First-principles data

r2SCAN run on PtGe2 on In2AsP(001) finished: interfacial energy γ = 0.578 J/m^2
r2SCAN run on Sc on a BP(001) substrate finished: interfacial energy γ = -1.59 J/m^2